Computed values

Li2Ti3Pd2CuIn3 (112) (I-4m2) by r²SCAN => E_vac − EF 3.27 eV
Cu2HgSnTe4 (102) (I-42m) by r²SCAN => E_vac − EF 5.11 eV